First-principles data

AsGaN2 in No. 156 (in the unit cell of InGaN2) was studied in DFT (PBEsol), where its density of states within about 0.2 eV of the Fermi energy equals 0.157 states/eV per atom and its Fermi-surface average of v_F equals 5.437 10⁵ m/s.

Within GFN1-xTB (tight binding), GeSi9 in No. 160 (+3% (0001) biaxial strain) is found to have a volume per atom of 23.2 Å³/atom.

bismuth oxyfluoride (BiOF) in No. 166 was studied in GW (G0W0@PBE), where its calculated bandgap equals 4.05 eV. Experiment gives BiOF (matlockite (PbFCl) type, P4/nmm) a band gap of 3.6 eV.

MoReS4 in No. 6 (+2% (001) biaxial strain) was studied in PBE+D3(BJ), where its lattice parameter a equals 5.570 Å, its b lattice parameter equals 3.177 Å, its unit-cell parameter c equals 6.193 Å, its mass per unit volume equals 6.516 g cm⁻³, its average nearest-neighbor distance equals 2.389 Å and its shortest Mo–X distance (X in the first shell) equals 2.400 Å.

Within revPBE, Ti2Sn in No. 194 (pressurized to 10 GPa) (remark: doubtful) is found to have a density of states within about 0.2 eV of the Fermi energy of 0.454 states/eV per atom.

Within DFT (PBEsol), GaAlPSb in R3m (-2.25% biaxial strain in the (0001) plane) is found to have a volume per atom of 23.7 Å³/atom.

GeSi2O6 in No. 5 was studied in DFT (PBEsol), where its volume per atom equals 13.1 Å³/atom.

Ba2CuCrF8 in Fmmm (+1.5% biaxial strain in the (100) plane, other dimensions held) was studied in DFT (PBE), where its magnetization M equals 0.38 μ_B/atom.